Computed values

PtSSe, 2D sheet, two layers, turned 180°, Se over Pt
functional: PBE+D3(BJ)
bilayer E_bind per unit area: 0.491 J/m^2

AsBiSe2Te, 2D sheet, two layers, turned 180°, Te over Se
functional: PBE+D3(BJ)
bilayer E_bind per unit area: 0.250 J/m^2

BrGeI, 2D sheet, two layers, turned 180°, I over Ge
functional: DFT-LDA
bilayer E_bind per unit area: 0.148 J/m^2

BiInSeTe2, 2D sheet, two layers, turned 180°, Te over Se
functional: PBE+D3(BJ)
bilayer E_bind per unit area: 0.390 J/m^2